First-principles data

With LAK with a full core hole on r2SCAN geometries, we obtain for an O atom (neighbours Ga at 1.82 Å (which has 4 O), In at 2.06 Å (5 O), In at 2.22 Å (6 O)) in indium gallium oxide (amorphous, 3 In per 1 Ga) (defect-free quenched configuration #4, spectral broadening 1 eV, measured ZnO peak used as the energy calibration standard) (remark: not checked against measurements; a learned potential made the glass) an O K-edge absorption intensity at the top of peak 1 of 4 (as a cross section) of 1.03 Mb, an absolute height of the 2nd of 4 peaks in the oxygen K-edge absorption spectrum of 0.65 Mb, an O K-edge absorption cross section at the 3rd of 4 peaks of 0.58 Mb and an O K-edge XAS peak cross-section (peak 4 of 4) of 0.56 Mb. With B2GP-PLYP-D3(BJ)//ωB97X-D3(BJ), we obtain for the gas-phase dissociative ionization e⁻ + AuMe(C2H4) → AuMe⁺ + C2H4 + 2 e⁻ (remark: not checked against measurements) a reaction threshold energy from thermochemistry at 0 K of 10.69 eV. Calculations on a complex of a zirconium vacancy defect and an oxygen vacancy defect in HfZrO₄ [Pc, #7] (chemically ordered alloy, most stable configuration at every charge state) with DD-r2SCAN (remark: the supercell may bias an open shell's anisotropy; not checked against measurements) yield a minimum principal component of the elastic dipole tensor, charge state -3, Fermi level at the valence band maximum (positive for expansion) of 0.5 eV, a middle of the three eigenvalues of the elastic dipole P, charge state q = -3, Fermi level pinned at the VBM, P > 0 for expansion of 12.4 eV and a largest elastic dipole eigenvalue at charge -3, Fermi energy at the valence-band maximum (positive if the lattice expands) of 15.3 eV. With unimolecular rate theory on ωB97M-V//PBE0-D3(BJ), we obtain for gaseous CH3CH2C(O)CHCHCCH (10 Pa in a N₂ background of 100 Pa) (remark: this method missed its lab check on main-group rates; faster routes may be missing) a log10 of the upper limit to the total single-step unimolecular decomposition rate in s⁻¹ at 100 °C of -23.4, a log10 of the upper limit to the total single-step unimolecular decomposition rate in s⁻¹ at 200 °C of -14.1, a log10 of the upper limit to the total single-step unimolecular decomposition rate in s⁻¹ at 300 °C of -8.0, a log10 of the upper limit to the total single-step unimolecular decomposition rate in s⁻¹ at 400 °C of -3.7 and a T(k_tot,upper = 0.01 s⁻¹) for one-step unimolecular decomposition of 450 °C. With r2SCAN meta-GGA, we obtain for Pca2₁ ZrO₂ with Y on 3.12% and V on 3.12% of the cation sites (stress-free, one Zr₃₀YVO₆₄ SQS, monodomain, 1 = long axis, 3 = polarization direction with fluorite as the nonpolar reference) (remark: not checked against measurements) a piezoelectric strain coefficient d33 of -2.0 pm/V, a piezoelectric strain coefficient d31 of -6.3 pm/V, a piezoelectric strain coefficient d32 of -2.9 pm/V, a piezoelectric strain coefficient d15 of -6.8 pm/V, a piezoelectric strain coefficient d24 of 9.5 pm/V and a piezoelectric strain coefficient d33,f of a laterally clamped film, along c of -4.42 pm/V. Calculations on the band of the antisymmetric Mo-O stretch of O bonded to Mo (one mode per cell) at the reacting site after the step Si-H* + MoO2Cl2 → Si-MoO2Cl* + HCl on H-passivated Si₀.₅Ge₀.₅(100)-2×1 surface with one H atom per dimer atom (cell covering 1.2 square nanometres) with r2SCAN+rVV10 (remark: one random arrangement of the alloy; the product may have lower forms) yield a harmonic frequency of 970 cm-1 and a harmonic frequency with H replaced by D of 970 cm-1. With r2SCAN+rVV10, we obtain for Y+Nb co-substituted HfO₂ with the tetragonal P42/nmc structure (cation-site fractions: 6.25% Y, 6.25% Nb) (fully relaxed, single Hf₂₈Y₂Nb₂O₆₄ SQS) an ECN of Y of 7.6, an average length of bonds to Y of 2.305 Å, an ECN of Hf of 6.6, an average length of bonds to Hf of 2.135 Å, an ECN of Nb of 4.5 and an average length of bonds to Nb of 1.928 Å. Calculations on the isolated neutral Xe–Ba diatomic system (lowest-energy spin-unrestricted solution found) with scalar-relativistic r2SCAN yield a ⟨S²⟩ at 2.4 Å of 0.00, a ⟨S²⟩ at 2.6 Å of 0.00, a ⟨S²⟩ at 2.8 Å of 0.00, a ⟨S²⟩ at 3 Å of 0.00, a ⟨S²⟩ at 3.25 Å of 0.00 and a ⟨S²⟩ at 3.5 Å of 0.00. With HSE06 on r2SCAN geometries, we obtain for an In atom (neighbours O at 2.06, 2.10, 2.12, 2.21 and 2.27 Å; nearest metal Zn at 3.09 Å; 4.78 Å from the defect) at an O vacancy (charge +1; the missing O was bonded to 1 In and 3 Zn; nearest metals In at 1.9 Å, Zn at 2.2 Å, Zn at 2.5 Å, Zn at 2.5 Å and In at 3.3 Å) in indium zinc oxide (amorphous, 1 In per 3 Zn) (remark: not checked against measurements; a learned potential made the glass; it may ionize in a larger cell; this method's Ga and In couplings were 30 to 70% too small in two measured radicals; the isotropic part lacks core polarization; this form is never the stable one in HSE06) an isotropic hyperfine constant A_iso of ¹¹⁵In of 212 MHz, a ¹¹⁵In A-tensor principal value (smallest by absolute value) of 209 MHz, an intermediate-magnitude principal value of the ¹¹⁵In hyperfine tensor of 210 MHz and a principal value of A(¹¹⁵In) with the largest magnitude of 216 MHz. Calculations on one N-for-Si substitution 4.5 Å deep in IrSi(011) with Si termination (indexed with b < a < c, N off-site after relaxation) with r2SCAN+rVV10 on rescaled rev-vdW-DF2 geometries (remark: the same calculation in rev-vdW-DF2 missed its lab check on pure metals) yield a substitution energy of N for Si (N referenced to gas-phase NH₃ minus 3/2 H₂, Si to solid Si) of 5.51 eV. With DFT (PBEsol), we obtain for rutile TiO2 with 2 Y for Ti and 1 O vacancy in 12 formula units (lowest arrangement found, stress-free, space group Pm, the ideal rutile cell's axes a ≤ b) (remark: not checked against measurements; the rutile cell can't hold a distortion that may lower it; functionals disagree on whether it's polar; the soft mode is very sensitive to the pseudopotentials; the cell is polar, so this may be a frozen ferroelectric's response; its symmetry isn't settled; undoped rutile TiO2 comes out much too soft; includes local shifts around the defects) a point-charge polarization with formal ionic charges of 9.1 μC cm⁻². With r2SCAN meta-GGA, we obtain for YWC₂ [Pnma, #62] (lattice parameters b < a < c) a lattice constant a of 5.720 Å, a b of 3.379 Å and a unit cell dimension c of 10.779 Å.